DFT results

Q: What does TASK on r2SCAN geometries give for Si-site-doped SiGe (F-43m) with 3.7×10²⁰ Pb atoms per cm³ (1.56% of that sublattice) (ordered alloy, periodic array of neutral dopants, at the undoped r2SCAN lattice, no spin-orbit coupling) (remark: not checked against measurements)?
A: The VBM shift upon doping, with host-core alignment is 0.037 eV, the remaining spectral weight at the top of the valence band is 97 %, the Pb-projected weight of the valence-band edge is 2.3 %, the doping-induced conduction band edge shift (aligned at the host cores) is -0.004 eV, the spectral weight P_Km(k) of the conduction band edge state is 96 % and the Pb character at the bottom of the conduction band is 1.0 %.

Task: estimate the r2SCAN meta-GGA result for InGaZnO4 (R3m) with Ge on 4% of the Zn sites (4.9×10²⁰ cm⁻³) (crystal with Ga and Zn in separate layers, periodic array of neutral dopants, at the undoped r2SCAN lattice, no spin-orbit coupling) (remark: not checked against measurements).
Answer: VBM shift upon doping, with host-core alignment -0.021 eV, remaining spectral weight at the top of the valence band 85 %, Ge-projected weight of the valence-band edge 0.0 %, doping-induced conduction band edge shift (aligned at the host cores) -0.074 eV, spectral weight P_Km(k) of the conduction band edge state 98 % and Ge character at the bottom of the conduction band 0.8 %

Q: What does TASK on r2SCAN geometries give for P6_3mc ZnO with a substitutional I_O concentration of 5.9×10²⁰ cm⁻³ (1.39% of O sites) (periodic array of neutral dopants, at the undoped r2SCAN lattice, no spin-orbit coupling) (remark: not checked against measurements)?
A: The VBM shift upon doping, with host-core alignment is 0.008 eV, the remaining spectral weight at the top of the valence band is 95 %, the I-projected weight of the valence-band edge is 0.4 %, the doping-induced conduction band edge shift (aligned at the host cores) is -0.014 eV, the spectral weight P_Km(k) of the conduction band edge state is 97 % and the I character at the bottom of the conduction band is 0.7 %.

Task: estimate the r2SCAN meta-GGA result for cubic SrTiO3 (Pm-3m) doped with Hf on 3.7% of the Ti sites (6.2×10²⁰ cm⁻³) (periodic array of neutral dopants, at the undoped r2SCAN lattice, no spin-orbit coupling) (remark: not checked against measurements; forms that distort the whole host were lower).
Answer: VBM shift upon doping, with host-core alignment -0.015 eV, remaining spectral weight at the top of the valence band 100 %, Hf-projected weight of the valence-band edge 0.0 %, doping-induced conduction band edge shift (aligned at the host cores) 0.020 eV, spectral weight P_Km(k) of the conduction band edge state 89 % and Hf character at the bottom of the conduction band 0.3 %